HSE06 run on ordered Ba0.8Ca0.2F2(101) surface in No. 87, d_slab = 10.2 Å finished: ionization potential = 8.41 eV
vdW-DF3-opt1 run on Sr2BiI in R-3m, (11-20) surface, 9.7 Å film finished: ionization potential = 3.85 eV
PBEsol run on Cs4PtO4, (010) film, about 13 Å thick (on the ordered crystal's own axes), with Se for the outermost O finished: ionization potential = 3.78 eV
WC run on LiAgSO4(100) surface in No. 82, d_slab = 10.1 Å finished: ionization potential = 6.56 eV
HSE06 run on Na5HCl4(11-20) surface in No. 166, d_slab = 7.8 Å finished: ionization potential = 5.63 eV
PBEsol run on SnGe2(001) surface in No. 74, 9.0 Å thick hydrogen-passivated film finished: ionization potential = 4.22 eV
LDA run on ordered In0.75Al0.25As(11-20) surface in No. 156, d_slab = 8.4 Å finished: ionization potential = 5.30 eV
HSE06 run on HfGeO4(010) surface in No. 18, d_slab = 10.0 Å finished: ionization potential = 7.56 eV
r2SCAN+D3(BJ) run on Al6PAs5 in C2, (100) surface, 17.9 Å film finished: ionization potential = 5.68 eV
HISS+SOC run on SrAg2S2(0001) surface in No. 164, d_slab = 13.8 Å finished: ionization potential = 5.32 eV
HISS+SOC run on PbAt2 in No. 166, isolated sheet, 1L finished: ionization potential = 5.89 eV
optPBE-vdW run on BaAu2GeTe4(010) surface in No. 23, d_slab = 4.0 Å finished: ionization potential = 5.34 eV